Computed values

We ran r2SCAN+rVV10 on Br1 F2 Ge1 Tl1 (space group P2₁/m) and found that its zz component of the Br electric-field-gradient tensor in its principal axis system is 19.5 ×10²¹ V/m², its asymmetry parameter η of the Br EFG tensor is 0.01, its absolute value of the nuclear quadrupole coupling constant of bromine is 146 MHz, its highest-frequency Br NQR line is 72.8 MHz, its zz component of the F electric-field-gradient tensor in its principal axis system is 10.3 ×10²¹ V/m² and its asymmetry parameter η of the F EFG tensor is 0.15.
We ran r2SCAN meta-GGA on Ba1 In1 Pt1 (space group C2/m) and found that its volume per atom is 29.2 Å^3/atom.
When Fr3Pb2F7 (space group I4/mmm) is calculated with r2SCAN+SOC, the spin splitting of the valence band is 0.00 meV, the VB spin-splitting coefficient α is 0.00 eV Å, the energy separation of the spin-split conduction bands is 0.00 meV and the CB spin-splitting coefficient α is 0.00 eV Å.
When Sc3AuAl2 (space group P4/mmm) is calculated with r2SCAN meta-GGA, the reflectivity at 450 nm is 49 %, the reflectivity at 550 nm is 55 %, the reflectivity at 633 nm is 57 % and the reflectivity at 650 nm is 57 %.